{"compound": "SrO6Br2", "space_group": "#15", "system": "constrained to the BaO6Br2 lattice", "method": "PBE0", "calculated direct gap Eg,dir [eV]": 6.996}